- wurtzite AlN (P6$_{3}$mc), Al self-interstitial, charge +3, Cs symmetry, local vibrational mode: the 2nd highest of 2, mostly of atoms other than the defect's Al, in a phonon gap: HSE06 at r2SCAN's lattice (remark: its lab check passed, but had no case like this) harmonic wavenumber 600 cm-1
- interstitial H in amorphous In-W-Zn oxide (In:W:Zn = 3:1:2), 155-atom sample no. 1: DD-PBE0 (remark: a learned potential made the glass; not checked against measurements) transition level below conduction band (+1/-1, between each charge's most stable site, counting only the hydride at -1) 0.01 eV, transition level below conduction band (+1/-1, between each charge's most stable site) 0.31 eV
- gallium zinc oxide (amorphous, 1 Ga per 5 Zn), O atom (of a hydroxyl; neighbours Zn at 2.01 Å (which has 4 O), Zn at 2.06 Å (4 O), Zn at 2.10 Å (4 O); H at 0.968 Å; 0.97 Å from the defect) at interstitial H (charge +1; as a hydroxyl; nearest metals Zn at 2.6 Å, Zn at 2.6 Å, Zn at 2.7 Å, Zn at 3.1 Å and Ga at 3.4 Å), 1 eV line broadening, absolute energy scale set by the measured peak of ZnO: LAK with a full core hole on r2SCAN geometries (remark: not checked against measurements; a learned potential made the glass; includes a lasting rearrangement of the glass) peak cross-section of the O K-edge absorption (1st of 3 peaks) 1.39 Mb, peak cross-section of the O K-edge absorption (2nd of 3 peaks) 0.76 Mb, peak cross-section of the O K-edge absorption (3rd of 3 peaks) 0.57 Mb
- GaAl3P4 (P-43m), Sr on Al's site, an ordered alloy, in the growth that favours it most, with chemical potentials relative to the elements of -2.39 eV for Sr and -1.25 eV for Al: r2SCAN with HSE06 band edges (remark: not converged with the cell's size; not checked against measurements) formation energy with Fermi level at valence band top (charge +2) 3.44 eV, formation energy with Fermi level at valence band top (charge +1) 3.19 eV, formation energy with Fermi level at valence band top (charge -1) 4.29 eV, formation energy with Fermi level in mid gap 3.14 eV
- amorphous HfO$_{2}$ film on amorphous InGaZnO$_{4}$, O atom (bonded to 3 Hf at 2.09 to 2.22 Å and 1 Zn at 2.17 Å; 1.5 Å into the amorphous HfO2 from the interface) in a stack: HSE06 ΔSCF (remark: atoms' shifts narrowly missed their lab check; one small model of the interface) core-level O 1s binding-energy shift (relative to the mean line inside the amorphous HfO2) 0.44 eV
- SnF4(001), reaction Sn* + 4 F* + 2 HBr(g) → Sn vacancy + SnF2Br2(g) + 2 HF(g) at a top Sn atom (originally bonded to 6 F), 1.65 nm² cell: r2SCAN+rVV10 (remark: this method missed its lab check on which materials etch) overall reaction energy per atom removed 3.40 eV
- HfO$_{2}$/GaN(0001) interface, Hf atom (bonded to 7 O at 1.96 to 2.69 Å; 2.3 Å from the defect's centre; 2.0 Å into the amorphous HfO2 from the interface at the Ga face (0001) of GaN) at an O vacancy (charge +2; 2.5 Å into the amorphous HfO2 from the interface at the Ga face (0001) of GaN) in a stack: r2SCAN ΔSCF on HSE06 geometries (remark: atoms' shifts narrowly missed their lab check; one small model of the interface; the frozen core made Hf's shifts 21% too large in test molecules) core-level Hf 4f binding-energy shift (relative to the mean line inside the amorphous HfO2 without the defect) 0.72 eV
- indium gallium oxide (amorphous, 1 In per 1 Ga), Ga atom (neighbours O at 1.81, 1.86 and 1.91 Å; H at 1.54 Å; nearest metal Ga at 2.95 Å; 1.54 Å from the defect) at an O vacancy with one H 3.2 Å away (charge -1; as H on metal; the missing O was bonded to 1 In and 2 Ga; the metals nearest to the vacant site are In at 1.7 Å, Ga at 1.7 Å, Ga at 2.2 Å, Ga at 2.6 Å and Ga at 3.5 Å): LAK on r2SCAN geometries (remark: such values missed their lab check; a learned potential made the glass; metals trap two of the electrons, and in HSE06 such forms are almost never as stable as charge +1; includes a lasting rearrangement of the glass) quadrupole coupling C_Q of ⁷¹Ga -23.7 MHz, field-gradient asymmetry η 0.27
- wurtzite GaN, Zn on the Ga site next to S on the N site, lowest formation energy configuration for each q: DFT-r2SCAN (remark: not checked against measurements) relaxation volume (charge 0) 13.1 Å³, slope of the formation energy with tensile biaxial strain in the (001) plane (charge 0) -234 meV/%, slope of the formation energy with tensile strain under uniaxial stress along [100] (charge 0, minimum over orientations) -84 meV/%, slope of the formation energy with tensile strain under uniaxial stress along [100] (charge 0, maximum over orientations) -77 meV/%
- ZnO(10-10) (wurtzite), fluorinated, 11.9 F per square nanometre, C atom (in CH3; bonded to 3 H, and to Zn of the surface) of reacted GaMe3 (split into C2H6Ga (on F and O) and CH3 (on Zn)), areal coverage of 0.75 per square nanometer: HSE06 ΔSCF on r2SCAN+rVV10 geometries (remark: not checked against measurements; the surface is metastable, as it has a lower form; other products may be lower) core-level C 1s binding-energy shift (relative to C bonded to 3 H and Ga in gaseous GaMe3) 0.35 eV
- MgO (Fm-3m), Rh on Mg's site, net spin 1 μB at charge +2 and 0 μB at charge +1: DFT-HSE06 (remark: such barriers missed their lab check, and real ones can be far lower) classical capture barrier from the configuration-coordinate curves (hole capture at charge +1) 0.03 eV, Marcus capture barrier (hole capture at charge +1) 0.03 eV
- H$_{2}$O* dissociation to OH* + H* on PF$_{3}$/Rh(111) with 3.0 PF$_{3}$ species/nm², in-plane cell area 1.01 nm²: rev-vdW-DF2 O-H distance in the transition state (breaking bond) 1.53 Å, magnitude of the transition state's imaginary frequency (rigid slab) 912 cm-1, net Bader charge on the adsorbate in the transition state -0.27 e, zero-point correction to the forward barrier -0.22 eV
- β-Si$_{3}$N$_{4}$ (P6$_{3}$/m), Mg on the Si site next to B on the Si site, charge -2, spin 1/2, about Cs symmetry, nucleus: N with 1 B at 1.56 Å, 1 Si at 1.74 Å and 1 Mg at 2.00 Å, with the most spin: PBEsol on HSE06 geometries isotropic ¹⁴N hyperfine coupling a 18.2 MHz, axial ¹⁴N hyperfine coupling b (A∥ = a + 2b) 31.7 MHz, quadrupole coupling eQVzz/h of ¹⁴N 4.08 MHz, net spin on the atom (in its Voronoi cell) 0.659 electrons
- amorphous LaAlO$_{3}$ network, reaction La-O + H2 → La-H + H-O of one molecule with one La-O bond, at one 2.79 Å bond chosen for a low-lying TS, where the attacked La has 6 O neighbors and the leaving O has 4 La, at 87°, 127° and 130° to the bond: r2SCAN on r2SCAN+rVV10 geometries (remark: barely checked against measurements; a learned potential made the glass; probably about 0.2 eV too low, to judge by coupled cluster on molecules; the search is unsure in glasses with a metal; the attacked bond doesn't fully break) transition-state energy (relative to the free gas and the empty glass) 0.40 eV, activation barrier (from the molecule's lowest state beside the bond) 0.30 eV
- orthorhombic (Pca2_1) Hf$_{0.5}$Zr$_{0.5}$O$_{2}$(001) ferroelectric capacitor with W(110) electrodes at zero bias, 8 cation planes thick, ordered alloy, bcc W strained to fit the film, abrupt single-domain model, polarization counted from cubic fluorite, with Mo in place of all the outermost cations and 1 O added for each outermost cation at its top interface, polarized toward the top interface: HSE06 band edges on the r2SCAN+rVV10 line-up (remark: this method missed its lab check) electron barrier (interface that the polarization points away from) 2.01 eV, electron barrier (interface that the polarization points toward) 2.65 eV, hole barrier (interface that the polarization points away from) 3.78 eV, hole barrier (interface that the polarization points toward) 3.14 eV
- Pd2 Si1 (P-62m), unsupported 0.19-nm-thick nanosheet with (0001) faces, made, 1-atomic-layer film, top and bottom Pd/Si-terminated, cut placed 1.75 Å above the next Pd/Si plane, 300 K, transport direction [11-20]: DFT-r2SCAN (remark: not checked against measurements) ratio to the bulk's conductivity (at the same constant relaxation time) 4.13
- low-density amorphous form of SiO$_{2}$, one NO molecule, bottleneck of one cell, d(center–nearest atom) = 2.93 Å in the unperturbed host, guest–host d$_{min}$ = 2.95 Å for N···O: PBE0-D3(BJ) on r2SCAN+rVV10 geometries (remark: not checked against measurements; the glass is a bond-switching model; the search can miss sites where the gas takes an electron or reacts; what the saddle joins is unconfirmed; the top is approximate, as no saddle converged) barrier to permeation (highest point of the easiest path through the glass, relative to the free gas) -0.15 eV, barrier to diffusion (highest point of the easiest path through the glass, relative to the lowest site) 0.12 eV
- second intermediate in the aqueous cleavage of the Si-N bond of SiF2-NH in the ring SiF2NH(SiH2NH) (a cluster model of silicon nitride) by water, 3 further explicit waters, in pure water, associative path; at this point: adduct: ωB97M-V/SMD//B3LYP-D4 Si-N Wiberg bond order (bond to the leaving group) 0.29, intrinsic atomic orbital charge on the central Si 1.93 e, intrinsic atomic orbital charge on the leaving N -0.98 e, Si-O Wiberg bond order (new bond) 0.74
- gas-phase reaction RuOF4 + HBr → RuOBrF3 + HF: transition-state theory with Eckart tunneling on PBE0-D3(BJ)//ωB97X-D3(BJ) (remark: the same calculation in ωB97M-V missed its lab check on rates; part of the path wasn't followed, so the barrier may be higher) log10 of the rate constant in cm³ molecule⁻¹ s⁻¹ (100 °C, high-pressure limit) -18.4, log10 of the rate constant in cm³ molecule⁻¹ s⁻¹ (200 °C, high-pressure limit) -17.2, log10 of the rate constant in cm³ molecule⁻¹ s⁻¹ (300 °C, high-pressure limit) -16.4, log10 of the rate constant in cm³ molecule⁻¹ s⁻¹ (400 °C, high-pressure limit) -15.8
- the aqueous oxidation of the Si-Si bond of SiF3-SiH2SiH3 (a cluster model of silicon) by HO2⁻, 3 further explicit waters, etchant at 1 mol/L, an alternative to the lowest path found, multistep oxidation: DLPNO-CCSD(T)/CBS//B3LYP-D4 plus ωB97M-V/SMD solvation (remark: this method missed its lab check; rough, as a constrained structure stands in for a saddle) Gibbs energy barrier at 25 °C (largest rise from the reactants or any minimum reached first) 27.9 kJ/mol
- Ga1 In1 O4 Zn1 (P2/m), Zn monovacancy next to Al on the Ga site, ordered cations, spin moment of 1 μB in the +1 charge state and 0 μB in the 0 charge state: DD-r2SCAN + one-dimensional multiphonon theory with HSE06 coupling (remark: one charge is never the lowest (negative U); from an extrapolated curve; such values missed their lab check badly, and real capture can be far faster) direct multiphonon capture cross-section at 300 K (hole capture at charge 0) 3e-15 cm²
- gallium zinc oxide (amorphous, 1 Ga per 1 Zn), O atom (of a hydroxyl; neighbours Zn at 1.92 Å (which has 4 O), Zn at 2.11 Å (4 O), Zn at 2.21 Å (4 O); H at 0.976 Å; 0.98 Å from the defect) at interstitial H (charge +1; as a hydroxyl; nearest metals Zn at 2.4 Å, Zn at 2.4 Å, Zn at 2.4 Å, Zn at 2.7 Å and Ga at 2.7 Å), 1 eV line broadening, absolute energy scale set by the measured peak of ZnO: r2SCAN with a full core hole (remark: not checked against measurements; a learned potential made the glass) peak cross-section of the O K-edge absorption (1st of 2 peaks) 1.55 Mb, peak cross-section of the O K-edge absorption (2nd of 2 peaks) 0.95 Mb
- reaction Al(MeCp)Cl2* → Al(MeCp)Cl* + Cl* on Al-terminated D023-ZrAl3(110): rev-vdW-DF2 (remark: this method puts whole depositions too far uphill) reaction energy (each species adsorbed separately) -0.01 eV
- gas-phase silyl group transfer between InF$_{3}$ and SiHCl$_{3}$ producing In(SiCl$_{3}$)F$_{2}$ and HF: PBE0-D3(BJ)//ωB97X-D3(BJ) (remark: not checked against measurements) activation enthalpy at 298 K (from separated reactants, singlet path) 69.4 kJ/mol
- monoclinic ZrO$_{2}$ (P2$_{1}$/c), Sr on the Zr site, total magnetic moment 2 μB for q = +2 and 1 μB for q = +1, metastable configuration at q = +1: HISS (remark: the same atoms are lower as another defect; the host also self-traps holes; such values missed their lab check) vertical photoionization energy (hole release from charge +2) 2.41 eV
- the aqueous cleavage of the Zr-O bond of Zr(OSiH3)2(OH)-OSiH3 (a cluster model of a silicate of Zr) by HCl, 3 further explicit waters, etchant at 1 mol/L, its parts already together, an alternative to the lowest path found, a path on which the metal first binds the new group: LC-ωPBE-D3(BJ)/SMD//B3LYP-D4 (remark: this method missed its lab check; the metal has fewer neighbors than in many solids, so may react far more easily than its film; the metal may hold too few waters; ωB97M-V's barriers on metals are below measured ones; forms with a further bridge, which can be much lower, were left out) Gibbs energy barrier at 25 °C (largest rise from the reactants or any minimum reached first) 98.7 kJ/mol
- the aqueous oxidation of the Ge-Si bond of GeH2(OH)-SiH3 (a cluster model of SiGe) by H2O2 with HCl, 3 further explicit waters, etchant at 1 mol/L, its parts already together, multistep oxidation: r2SCAN-D4/SMD//B3LYP-D4 (remark: this method missed its lab check) Gibbs energy of the reactant complex relative to the separated reactants (25 °C) 9.0 kJ/mol, Gibbs energy of the first intermediate relative to the separated reactants (with the bond whole, 25 °C) 60.2 kJ/mol, Gibbs energy of the second intermediate relative to the separated reactants (with the bond broken and nothing in its place, 25 °C) 52.6 kJ/mol, Gibbs energy of the third transition state relative to the separated reactants (Ge-O forms, O-O breaks and H transfer, 25 °C) 64.5 kJ/mol, Gibbs energy of the product complex relative to the separated reactants (25 °C) -442.2 kJ/mol
- amorphous Ga-Zn oxide (Ga:Zn = 2:1), O atom (bonded to 2 Ga and 1 Zn at 1.88 to 1.90 Å), defect-free, quenched sample 5: r2SCAN with semicore states (remark: such values missed their lab check; a learned potential made the glass) quadrupole coupling C_Q of ¹⁷O 5.19 MHz
- reaction CH* → C* + H* on Al-terminated γ-TiAl(110) precovered with 15.3 Al per nm², in-plane cell area 1.37 nm²: rev-vdW-DF2 C-H distance in the transition state (breaking bond) 1.81 Å, magnitude of the transition state's imaginary frequency (rigid slab) 1064 cm-1, net Bader charge on the adsorbate in the transition state -2.91 e, zero-point correction to the forward barrier -0.15 eV
- Si(100)-(2×1), with one Cl on each dimer atom, one impact of a neutral 25 eV Kr atom, incident along the normal, aimed at a point 0.1 Å from the highest Si atom, on a line that passes 0.75 Å from Cl 1.9 Å above the top and 0.10 Å from Si at the top, slab at 0 K: r2SCAN molecular dynamics (remark: one trajectory, not a mean) greatest depth of the Kr (below the host's highest atom, negative above it) -0.40 Å, closest approach of the projectile to any Cl atom 1.92 Å, closest approach of the projectile to any Si atom 2.50 Å, greatest recoil energy of any of the slab's Si atoms 2.00 eV, greatest recoil energy of any of the slab's Cl atoms 13.60 eV
- HfZrO4 (Pc), La on Hf's site next to interstitial H, polar orthorhombic phase, Hf and Zr in alternate (001) planes, charge -1, spin 1/2, about C1 symmetry, nucleus: La with 8 O at 2.23 to 2.96 Å and 1 H at 2.46 Å, part of the defect, 3.43 Å from the atom with the most spin: DFT-HSE06 (remark: hardly checked against measurements for such a metal; this charge is never the stable one; the isotropic part lacks core polarization) isotropic ¹³⁹La hyperfine coupling a -8.18 MHz, axial ¹³⁹La hyperfine coupling b (A∥ = a + 2b) 4.68 MHz
- isolated Si adatom on V(110): RPBE (remark: the same calculation in r2SCAN+rVV10 missed its lab check on barriers; the slab's magnetism may be an artefact) hopping diffusion barrier in the easiest direction 0.259 eV